FeRh4In3 [P4/mmm]
functional: r²SCAN
density of states at the Fermi energy: 0.32 per eV per atom

Zr2PdC [Cmcm]
functional: r²SCAN
density of states at the Fermi energy: 0.55 per eV per atom

calcium platinum gold germanide (Ca$_2$PtAu$_3$Ge$_4$) [P$\bar{4}$m2, No. 115]
functional: r²SCAN
density of states at the Fermi energy: 0.43 per eV per atom

Sc5HfZn4 [P4/mmm]
functional: r²SCAN
density of states at the Fermi energy: 0.82 per eV per atom

AgSnSe2 [P4/mmm]
functional: r²SCAN
density of states at the Fermi energy: 0.49 per eV per atom

Sr$_3$MgPt$_3$ intermetallic [Cmcm, No. 63]
functional: r²SCAN
density of states at the Fermi energy: 0.40 per eV per atom

TlCu2SnF8 [P-1]
functional: r2SCAN+U
density of states at the Fermi energy: 0.37 per eV per atom

barium strontium yttrium oxide (Ba$_2$SrYO$_4$) [P2/m, No. 10]
functional: r²SCAN
density of states at the Fermi energy: 0.22 per eV per atom